{"formula": "MoxW1−xSe2 (x = 0.743)", "sg": "R3m, rhombohedral", "case": "statistically disordered mixed crystal", "xc": "r2SCAN+rVV10", "cell volume per atom [A^3/atom]": 20.7}
{"formula": "GdxY1−xAlO3 (x = 0.5)", "sg": "Pnma, orthorhombic", "case": "statistically disordered mixed crystal", "xc": "DFT (r2SCAN)", "cell volume per atom [A^3/atom]": 10.3}
{"formula": "AgScP2Se6", "sg": "P-31c, trigonal", "xc": "r2SCAN+rVV10", "cell volume per atom [A^3/atom]": 24.3}
{"formula": "Ti2Al0.25Sn0.75C", "sg": "P63/mmc, hexagonal", "case": "statistically disordered mixed crystal", "xc": "DFT (r2SCAN)", "cell volume per atom [A^3/atom]": 14.6}
{"formula": "HfxTa1−xC (x = 0.233)", "sg": "Fm-3m, cubic", "case": "statistically disordered mixed crystal", "xc": "DFT (r2SCAN)", "cell volume per atom [A^3/atom]": 11.4}
{"formula": "MoS0.733Te1.267", "sg": "P63/mmc", "case": "random alloy", "xc": "r2SCAN+rVV10", "cell volume per atom [A^3/atom]": 23.4}
{"formula": "V5S8", "sg": "C2/m, monoclinic", "xc": "DFT (r2SCAN)", "cell volume per atom [A^3/atom]": 17.4}
{"formula": "Cr3.75W1.25Si3", "sg": "I4/mcm, tetragonal", "case": "statistically disordered mixed crystal", "xc": "DFT (r2SCAN)", "cell volume per atom [A^3/atom]": 12.9}